DFT results

rev-vdW-DF2 with HSE06 band edges gives Se on O's site in PbZrO3 in Pbam (on the 4f site with 2 Zr neighbours at a mean 2.05 Å, with the pure elements as reservoirs) (remark: a lower state may be missing; not checked against measurements) a ΔH<sub>f</sub> (E<sub>F</sub> = E<sub>VBM</sub> + E<sub>g</sub>/2) of 4.15 eV and a preferred defect charge q with the electron chemical potential at mid-gap of 0.00 e.
r2SCAN with HSE06 band edges predicts that interstitial Au in HfSiO4 in I41/amd (with the pure elements as reservoirs) (remark: a lower state may be missing; not checked against measurements) has a ΔH<sub>f</sub> (E<sub>F</sub> = E<sub>VBM</sub> + E<sub>g</sub>/2) of 7.16 eV and a preferred defect charge q with the electron chemical potential at mid-gap of 1 e.
rev-vdW-DF2 with HSE06 band edges gives a fluorine interstitial (F<sub>i</sub>) in Al<sub>3</sub>GaP<sub>4</sub> in P-43m (an ordered alloy, with the pure elements as reservoirs) (remark: a lower state may be missing; not checked against measurements) a ΔH<sub>f</sub> (E<sub>F</sub> = E<sub>VBM</sub> + E<sub>g</sub>/2) of -2.60 eV and a preferred defect charge q with the electron chemical potential at mid-gap of -1 e.
r2SCAN with HSE06 band edges predicts that interstitial Au in Pb2ZrTiO6 in R3m (with the pure elements as reservoirs) (remark: a lower state may be missing; not checked against measurements) has a ΔH<sub>f</sub> (E<sub>F</sub> = E<sub>VBM</sub> + E<sub>g</sub>/2) of 3.82 eV and a preferred defect charge q with the electron chemical potential at mid-gap of 1 e.
rev-vdW-DF2 with HSE06 band edges gives Hf on In's site in InAlP2 in P-4m2 (with the pure elements as reservoirs) (remark: not checked against measurements) a ΔH<sub>f</sub> (E<sub>F</sub> = E<sub>VBM</sub> + E<sub>g</sub>/2) of -0.11 eV and a preferred defect charge q with the electron chemical potential at mid-gap of 1 e.
rev-vdW-DF2 with HSE06 band edges gives arsenic-site tin (SnAs) in AlAs<sub>8</sub>Ga<sub>7</sub> in F-43m (an ordered alloy, on the 16e site with 4 Ga neighbours at a mean 2.46 Å, with the pure elements as reservoirs) (remark: not checked against measurements) a ΔH<sub>f</sub> (E<sub>F</sub> = E<sub>VBM</sub> + E<sub>g</sub>/2) of 1.58 eV and a preferred defect charge q with the electron chemical potential at mid-gap of -1 e.
hybrid DFT (HSE06) predicts that C on Zn's site in Zn4SeS3 in P-43m (an ordered alloy, with the pure elements as reservoirs) (remark: not checked against measurements) has a ΔH<sub>f</sub> (E<sub>F</sub> = E<sub>VBM</sub> + E<sub>g</sub>/2) of 6.57 eV, a preferred defect charge q with the electron chemical potential at mid-gap of 1 e, a formation energy (charge +2, Fermi level at VBM) of 4.08 eV, a formation energy (charge +1, Fermi level at VBM) of 5.06 eV, a formation energy (charge -1, Fermi level at VBM) of 8.55 eV and a formation energy (charge -2, Fermi level at VBM) of 11.11 eV.
rev-vdW-DF2 with HSE06 band edges predicts that yttrium-site rhenium (ReY) in trigonal yttrium oxyfluoride (with the pure elements as reservoirs) (remark: not checked against measurements) has a ΔH<sub>f</sub> (E<sub>F</sub> = E<sub>VBM</sub> + E<sub>g</sub>/2) of 9.11 eV and a preferred defect charge q with the electron chemical potential at mid-gap of 2 e.
rev-vdW-DF2 with HSE06 band edges gives magnesium-site niobium (NbMg) in MgO<sub>2</sub>Zn in Pmc2<sub>1</sub> (an ordered alloy, with the pure elements as reservoirs) (remark: an unsure finite-size correction; not checked against measurements) a ΔH<sub>f</sub> (E<sub>F</sub> = E<sub>VBM</sub> + E<sub>g</sub>/2) of 0.02 eV and a preferred defect charge q with the electron chemical potential at mid-gap of 3 e.
rev-vdW-DF2 with HSE06 band edges gives arsenic-site bismuth (BiAs) in α-arsenic triselenide (on the 4e site with 3 Se neighbours at a mean 2.43 Å, with the pure elements as reservoirs) (remark: not converged with the cell's size; not checked against measurements) a ΔH<sub>f</sub> (E<sub>F</sub> = E<sub>VBM</sub> + E<sub>g</sub>/2) of -0.31 eV and a preferred defect charge q with the electron chemical potential at mid-gap of 0.00 e.
r2SCAN with HSE06 band edges gives a chlorine interstitial (Cl<sub>i</sub>) in Al<sub>8</sub>As<sub>7</sub>Sb in F-43m (an ordered alloy, with the pure elements as reservoirs) (remark: a lower state may be missing; not checked against measurements) a ΔH<sub>f</sub> (E<sub>F</sub> = E<sub>VBM</sub> + E<sub>g</sub>/2) of 1.01 eV and a preferred defect charge q with the electron chemical potential at mid-gap of -1 e.
rev-vdW-DF2 with HSE06 band edges gives a bromine-on-arsenic substitution in ordered AlSb<sub>0.75</sub>As<sub>0.25</sub> in No. 215 (chemically ordered alloy, elemental reservoirs (Δμ<sub>i</sub> = 0 for all species)) (remark: not checked against measurements) a ΔH<sub>f</sub> (E<sub>F</sub> = E<sub>VBM</sub> + E<sub>g</sub>/2) of 1.36 eV and a preferred defect charge q with the electron chemical potential at mid-gap of 2 e.
rev-vdW-DF2 with HSE06 band edges predicts that Pb on Ga's site in GaAlSb2 in P-4m2 (an ordered alloy, with the pure elements as reservoirs) (remark: not checked against measurements) has a ΔH<sub>f</sub> (E<sub>F</sub> = E<sub>VBM</sub> + E<sub>g</sub>/2) of 1.27 eV and a preferred defect charge q with the electron chemical potential at mid-gap of 1 e.
hybrid DFT (HSE06) gives hafnium-site barium (BaHf) in HZO (HfZrO<sub>4</sub>) in P-1 (an ordered alloy, with the pure elements as reservoirs) (remark: a hybrid suits this metal reservoir poorly; not checked against measurements) a ΔH<sub>f</sub> (E<sub>F</sub> = E<sub>VBM</sub> + E<sub>g</sub>/2) of 6.77 eV, a preferred defect charge q with the electron chemical potential at mid-gap of -2 e, a formation energy (charge 0, Fermi level at VBM) of 9.08 eV and a formation energy (charge -2, Fermi level at VBM) of 12.22 eV.
hybrid DFT (HSE06) gives titanium-site gold (AuTi) in cubic strontium titanate in Pm-3m (with the pure elements as reservoirs) (remark: a hybrid suits this metal reservoir poorly; not checked against measurements) a ΔH<sub>f</sub> (E<sub>F</sub> = E<sub>VBM</sub> + E<sub>g</sub>/2) of 11.72 eV, a preferred defect charge q with the electron chemical potential at mid-gap of 1 e, a formation energy (charge +1, Fermi level at VBM) of 10.06 eV, a formation energy (charge -1, Fermi level at VBM) of 13.69 eV and a formation energy (charge -3, Fermi level at VBM) of 18.42 eV.
hybrid DFT (HSE06) gives antimony-site chlorine (ClSb) in Al<sub>2</sub>AsSb in P-4m2 (an ordered alloy, with the pure elements as reservoirs) (remark: not checked against measurements) a ΔH<sub>f</sub> (E<sub>F</sub> = E<sub>VBM</sub> + E<sub>g</sub>/2) of 0.27 eV, a preferred defect charge q with the electron chemical potential at mid-gap of 0.00 e, a formation energy (charge +2, Fermi level at VBM) of -0.94 eV and a formation energy (charge 0, Fermi level at VBM) of 0.27 eV.
hybrid DFT (HSE06) gives indium-site hafnium (HfIn) in Al<sub>3</sub>InP<sub>4</sub> in P-43m (an ordered alloy, with the pure elements as reservoirs) (remark: a hybrid suits this metal reservoir poorly; not checked against measurements) a ΔH<sub>f</sub> (E<sub>F</sub> = E<sub>VBM</sub> + E<sub>g</sub>/2) of -0.13 eV, a preferred defect charge q with the electron chemical potential at mid-gap of 1 e, a formation energy (charge +1, Fermi level at VBM) of -1.33 eV and a formation energy (charge 0, Fermi level at VBM) of 0.66 eV.
rev-vdW-DF2 with HSE06 band edges predicts that magnesium-site platinum (PtMg) in MgSe<sub>2</sub>Zn in P-4m2 (an ordered alloy, with the pure elements as reservoirs) (remark: not checked against measurements) has a ΔH<sub>f</sub> (E<sub>F</sub> = E<sub>VBM</sub> + E<sub>g</sub>/2) of 4.08 eV and a preferred defect charge q with the electron chemical potential at mid-gap of 0.00 e.